DFT results

As measured, TlGaSe2 (C2/c) has a band gap of 1.93 eV (indirect). We ran DFT (LDA) on TlGaSe2 (No. 140) (remark: doubtful: the gap is so narrow that the bands may be crossed or inverted) and found that its theoretical band gap Eg is 0.04 eV. When pyrochlore Lu2Zr2O7 (No. 227) is calculated with DFT-HSE06, the theoretical band gap Eg is 3.83 eV.